## RhSbCo2O6 (R3)
PBE+U results
a: 5.252 Å
length of lattice vector c: 13.88 Å

## Sc2BiAlO6 (R3)
PBEsol results
a: 5.338 Å
length of lattice vector c: 14.32 Å
theoretical density: 5.947 g/cm^3
average nearest-neighbour interatomic distance: 2.002 Å
minimum distance from Al to its nearest neighbors: 1.935 Å
d_max from Al to its first coordination shell: 1.978 Å